Calculated properties

Ba3AsI3 (I4132) by PBEsol, Reuss's bound at 300 K => Reuss bulk modulus at 300 K by PBEsol 14 GPa
AlNi2NaO6 (C2/m, No. 12) by PBEsol, Reuss's bound at 300 K => Reuss bulk modulus at 300 K by PBEsol 46.2 GPa
Ga6Pt7Sc4 (Im-3m, No. 229) by PBEsol, Reuss's bound at 300 K => Reuss bulk modulus at 300 K by PBEsol 155 GPa
Ti2Sc2B5C (P-3m1, No. 164) by PBEsol, Reuss's bound at 300 K => Reuss bulk modulus at 300 K by PBEsol 168.8 GPa
MoU2B6 (Pbam, No. 55) by PBEsol, Reuss's bound at 300 K => Reuss bulk modulus at 300 K by PBEsol 248 GPa
AcGdO3 (Pnma, No. 62) by PBEsol, Reuss's bound at 300 K => Reuss bulk modulus at 300 K by PBEsol 129 GPa
AlCuNa2P2 (Ibam, No. 72) by PBEsol, Reuss's bound at 300 K => Reuss bulk modulus at 300 K by PBEsol 45.4 GPa
ZnHgTe2 (I-42d, No. 122) by PBEsol, Reuss's bound at 300 K => Reuss bulk modulus at 300 K by PBEsol 44.5 GPa
Sc5As3P (P4/nmm, No. 129) by PBEsol, Reuss's bound at 300 K => Reuss bulk modulus at 300 K by PBEsol 89 GPa
bismuth scandate (R3c, No. 161) by PBEsol, Reuss's bound at 300 K => Reuss bulk modulus at 300 K by PBEsol 95 GPa
NbRhO4 (Imma, No. 74) by PBEsol, Reuss's bound at 300 K => Reuss bulk modulus at 300 K by PBEsol 202 GPa
SrK2P4O12 (I-4, No. 82) by PBEsol, Reuss's bound at 300 K => Reuss bulk modulus at 300 K by PBEsol 22.6 GPa
TiLaSbO6 (P312, No. 149) by PBEsol, Reuss's bound at 300 K => Reuss bulk modulus at 300 K by PBEsol 132 GPa
Lu3PS3 (Pm-3m, No. 221) by PBEsol, Reuss's bound at 300 K => Reuss bulk modulus at 300 K by PBEsol 83.3 GPa
RhLiGe (P4/nmm, No. 129) by PBEsol, Reuss's bound at 300 K => Reuss bulk modulus at 300 K by PBEsol 57 GPa